DFT results

Crystal; Case; Theory; Remark; Energy of adsorption (negative = exothermic) [eV]
N2H4 adsorbate on Ru(0001) with a preadsorbed chd density of 1.3 nm⁻²; 1.59 nm² cell, chd: 1,3-cyclohexadiene; optB88-vdW//rev-vdW-DF2; "the same calculation in rev-vdW-DF2 missed its lab check on clean surfaces; the search may have missed a lower arrangement of the layer"; -1.32